## Ba3BiO (space group R-3m), Si substituting for Bi, 1 in 7
hybrid DFT (HSE06) results
ΔE_sub: 1.5 eV

## monoclinic Ca2AlF8 (space group C2/m)
DFT (r2SCAN) results
cell volume per atom: 13 Å3/atom

## Sr2FeNiO6 (space group Fm-3m), neutral Fe-on-Ni antisite, 40-atom cell
DFT-PBEsol results
maximum spin magnetic moment on a single atom: 2.527 μ_B

## orthorhombic Ba2Sr3Pd (space group Immm)
DFT-PBEsol results
cell volume per atom: 47 Å3/atom